Simulation summary

Task: estimate the r²SCAN+rVV10 result for trigonal Mo7Se20 (P3, No. 143).
Answer: calculated smallest direct band-gap energy E_g,dir 1.34 eV

Q: What does r2SCAN meta-GGA give for monoclinic CrFeNi2 (C2/m, No. 12)?
A: The heat of formation is 0.0 eV/atom.

Task: estimate the r²SCAN+U result for weberite-type Ag2NiCrF7 (Imma, No. 74).
Answer: average volume per atom 13 Å3/atom

Q: What does r²SCAN+rVV10 give for orthorhombic BaIn2Te4 (Cccm, No. 66)?
A: The net magnetization is 0.0 μB/atom.

Q: What does r2SCAN meta-GGA give for NdZr3Ta2 (P21/m)?
A: The heat of formation is 0.1 eV/atom.

Q: What does the filling of voids (a learned potential's choice of filling) give for monoclinic Cu4Ti3O8 (P2/m, No. 10) (element: Li)?
A: The lithium atoms accommodated per host formula unit is 1.

Q: What does r²SCAN+rVV10 give for tetragonal PtSe (P4_2/mmc, No. 131)?
A: The net magnetization is 0.0 μB/atom.

Q: What does r2SCAN meta-GGA give for Th2HfNbSb2 (Immm)?
A: The elastic shear modulus is 43 GPa and the E-modulus is 113 GPa.